Compound & Space group & System & Method & Bulk modulus [GPa] & experiment \\
\hline
Ti3VO8 & C2/m & - & MACE-MPA-0 (machine-learned potential) & 198 & - \\
CdZn3S3Te & P3m1 & - & PBEsol & 64 & - \\
NiPtCo6 & P-6m2, no. 187 & - & EAM (force field) & 197 & - \\
tantalum nitride (TaN) & P63/mmc, no. 194 & - & PET-OMAD-S (machine-learned potential) & 316 & TaN (phase not stated): bulk modulus 288 GPa \\
Co2NiCu & Imm2 & - & EAM (force field) & 165 & - \\
TiN & Fm-3m & on the lattice of ZrN & PBE & 82 & unstrained TiN (rock-salt, Fm-3m): bulk modulus 318 GPa \\
MoSb & Pm-3m, no. 221 & - & revPBE & 153 & - \\
AlGaP2 & P-4m2, no. 115 & - & PBE & 79 & - \\
anatase hafnium oxide & - & - & r2SCAN & 195 & HfO2 (PbCl2 type, Pnma): bulk modulus 340 GPa \\
Li7Ge2 & Cmmm, no. 65 & keeping the Li7Sn2 lattice & PET-OMAD-S (machine-learned potential) & 16 & - \\
NbZrSi2 & P21/m, no. 11 & - & PET-OMat-S (machine-learned potential) & 160 & - \\
SnZrSe4 & Imma, no. 74 & - & MACE-MPA-0 (machine-learned potential) & 25 & - \\
SnSi3C4 & R3m, no. 160 & - & SevenNet-0 (machine-learned potential) & 44 & - \\
VTaCN & P-6, no. 174 & - & PET-OMat-S (machine-learned potential) & 278 & - \\
AlRuLa2O6 & Fm-3m, no. 225 & - & SevenNet-0 (machine-learned potential) & 197 & - \\
B4PN3 & P-43m, no. 215 & - & PBE+D3(BJ) & 281 & - \\